First-principles data

Task: estimate the DFT (PBEsol) result for hexagonal chromium disilicide.
Answer: calculated direct gap Eg,dir 0.513 eV
Experimentally, it has a smallest direct gap of 0.67 eV (optical absorption).

Q: What does r²SCAN+rVV10 give for Pt3TaSe8 [P2/m, monoclinic] (remark: doubtful: it includes the strain energy of another functional's geometry)?
A: The heat of formation is -0.49 eV per atom.

Q: What does GW (G₀W₀@PBE) give for InAlYN3 [P3m1, trigonal]?
A: The calculated band gap Eg is 2.31 eV.

Q: What does SCAN give for GeSi5C6 [P3m1] (remark: doubtful: it includes the strain energy of another functional's geometry)?
A: The heat of formation is -0.20 eV per atom.

Task: estimate the DFT (PBEsol) result for Sn2PbSiO8 [P2].
Answer: heat of formation -1.67 eV per atom

Task: estimate the DFT (PBEsol) result for hexagonal diamond elemental silicon [P63/mmc, hexagonal].
Answer: Debye temperature derived from elastic moduli 618.6 K
Measurements on Si (diamond, Fd-3m) find a Debye temperature of 645 K (300 K).

Q: What does DFT (PBEsol) give for ordered Ga0.5Al0.5Ni [Fm-3m, cubic]?
A: The compression modulus is 176 GPa.

Task: estimate the MACE-MPA-0 (machine-learned potential) result for Sr2AsNbTe6 [P-3m1].
Answer: lowest Γ-point phonon frequency excluding acoustic modes (imaginary reported as negative) -57.47 1/cm